Computed values

* tungsten(IV) oxide in No. 60: HSE06 ΔE_f -1.85 eV per atom; vs experiment: WO2 (P21/c): formation enthalpy = -589.9 kJ/mol (298 K)
* Cd2AuAlS4 in I-42m: HSE06 calculated band-gap energy 1.83 eV
* SnIn2ZnP4 in No. 111: r2SCAN+rVV10 crystal density 4.67 g/cc, E_hull (compound itself excluded from the hull) 9 meV atom⁻¹, cohesion energy 3.38 eV per atom
* BeSi6C6 in No. 12, no spin: HSE06 calculated band-gap energy 1.01 eV
* Mo3TiCs2O12 in No. 150: r2SCAN, harmonic lowest optical phonon frequency ω_opt(Γ) in r2SCAN (< 0 if imaginary) 29 1/cm, max. phonon frequency at q = 0 (r2SCAN, without NAC) 979 1/cm, minimum r2SCAN phonon frequency at cell-doubling zone-boundary points (negative if imaginary) -13 1/cm, r²SCAN minimum phonon frequency (negative if imaginary, otherwise set to 0) -13 1/cm, highest lattice vibrational frequency from the r2SCAN meta-GGA 980 1/cm
* Zn2Si2As3P in No. 5, (210)-oriented surface: r2SCAN specific surface energy 0.86 J/m^2
* SnTe3 in P4/mmm: r2SCAN+rVV10, from the Fermi surface mean plasma frequency 7.98 eV
* LS2 in No. 14: r2SCAN total magnetic moment per atom 0.00 μB/atom
* ordered RbBr0.5Cl2.5 in No. 26: r2SCAN+rVV10 B_0 15 GPa
* Al3Ru6Fe2Li in No. 71, (132)-oriented surface: r2SCAN workfunction 4.58 eV
* Zr7Sc20N26 in No. 166: r2SCAN width of the transparency window above the lowest plasmon 0.00 eV, hyperbolic bandwidth 0.00 eV, CIELAB chroma C*_ab 25, perceptual lightness L* 39, red–green coordinate a* 20, b* value -16
* BiLiO2 in No. 14: r2SCAN+rVV10 crystal density 7.13 g/cc, E_hull (compound itself excluded from the hull) 6 meV atom⁻¹, cohesion energy 4.08 eV per atom